Within r²SCAN, SnAgLi2 (space group Fm-3m, cubic) (r²SCAN geometry) (remark: the lattice has imaginary phonons at 295 K in one or more functionals) is found to have a mean Fermi velocity v_F of 11.0 ×10⁵ m/s.
Re3Ge7 (space group Cmcm, orthorhombic) (structure optimized with r2SCAN, axes chosen so that c > b > a) was studied in LAK, where its mean Fermi velocity v_F equals 2.87 ×10⁵ m/s.
Within r²SCAN, Pt3Sc2Si2 (space group Pbam, orthorhombic) (geometry optimized at the r²SCAN level, axis convention c < a < b) is found to have a mean Fermi velocity v_F of 3.78 ×10⁵ m/s.
Ga2Mg (space group Pbam, orthorhombic) (geometry optimized at the r²SCAN level, axis convention c < a < b) was studied in LAK, where its mean Fermi velocity v_F equals 8.51 ×10⁵ m/s.
Within LAK, rock-salt ScBi (space group Fm-3m) (r2SCAN structure) (remark: without dispersion, so weakly bound layers or chains may lie too far apart) is found to have a mean Fermi velocity v_F of 6.85 ×10⁵ m/s.
Within PBEsol, Cu2YGe2 (space group I4/mmm, tetragonal) (r²SCAN geometry) is found to have a mean Fermi velocity v_F of 8.14 ×10⁵ m/s.
Heusler SnPt2Sc (r²SCAN geometry) was studied in r2SCAN with spin–orbit coupling (remark: the lattice has imaginary phonons at 295 K in one or more functionals), where its mean Fermi velocity v_F equals 6.81 ×10⁵ m/s.
Within HSE06, LuB2C (space group Pbam, orthorhombic) (geometry optimized at the r²SCAN level, axis convention c < a < b) is found to have a mean Fermi velocity v_F of 7.39 ×10⁵ m/s.
PtLuSi (space group Pnma, orthorhombic) (structure optimized with r2SCAN, axes chosen so that c > a > b) was studied in PBEsol, where its mean Fermi velocity v_F equals 5.83 ×10⁵ m/s.
Within PBEsol, Pt3Ta (space group P21/m, monoclinic) (structure optimized with r2SCAN, axes chosen so that c > b > a) is found to have a mean Fermi velocity v_F of 3.71 ×10⁵ m/s.
MAX-phase GaTi2N (r²SCAN geometry) was studied in PBEsol, where its mean Fermi velocity v_F equals 4.19 ×10⁵ m/s.
Within PBEsol, NiAs-type BiPt (space group P63/mmc, hexagonal) (r²SCAN geometry) is found to have a mean Fermi velocity v_F of 9.97 ×10⁵ m/s.
Within r2SCAN with spin–orbit coupling, maslovite (PtBiTe) (r²SCAN geometry) (remark: without dispersion, so weakly bound layers or chains may lie too far apart) is found to have a mean Fermi velocity v_F of 5.37 ×10⁵ m/s.
Within PBEsol, PtCaSi (space group P21/c, monoclinic) (structure optimized with r2SCAN, axes chosen so that c > a > b) is found to have a mean Fermi velocity v_F of 5.19 ×10⁵ m/s.
Within r2SCAN with spin–orbit coupling, RuLuB4 (space group Pbam, orthorhombic) (geometry optimized at the r²SCAN level, axis convention c < a < b) is found to have a mean Fermi velocity v_F of 4.95 ×10⁵ m/s.
Au3Zr (space group Pmmn, orthorhombic) (r2SCAN cell and atomic positions, with b > c > a) was studied in HSE06, where its mean Fermi velocity v_F equals 6.40 ×10⁵ m/s.